formula	symmetry	functional	result
Ba₃SrPt₃	R-3	DFT-r2SCAN	spontaneous magnetization 0.019 T; spin polarization P at the Fermi energy -3 %
LaAu5	F-43m	DFT-r2SCAN	colour parameter L* 73; CIELAB a* (+ red, − green) 7; b* coordinate in CIELAB colour space -10; metric chroma C*_ab 12
TiSb	P6₃/mmc	DFT-r2SCAN	interband part of Im ε(ω) at a photon energy of 0.5 eV 54; interband part of Im ε(ω) at a photon energy of 0.75 eV 48; interband part of Im ε(ω) at a photon energy of 1 eV 36; interband part of Im ε(ω) at a photon energy of 1.25 eV 20; interband part of Im ε(ω) at a photon energy of 1.5 eV 15; interband part of Im ε(ω) at a photon energy of 2 eV 16
CaGa2O4	Pbcm	DFT-r2SCAN	average QTAIM atomic volume of Ca 11.2 Å3; average QTAIM atomic volume of Ga 8.6 Å3; average QTAIM atomic volume of O 13.5 Å3